Compound; System; Functional; Remark; Quadrupole coupling C_Q of ¹⁷O [MHz]
a-InGaZnO4; "O atom (bonded to 3 In and 1 Zn; to 2 In, 1 Ga and 1 Zn without the defect; 2.05 Å from the defect) at an O vacancy (charge +2; the missing O was bonded to 3 In; nearest metals In at 2.1 Å, In at 2.2 Å, In at 2.2 Å, Zn at 3.0 Å and In at 3.2 Å)"; HSE06 on r2SCAN geometries; "such values missed their lab check; a learned potential made the glass"; 2.66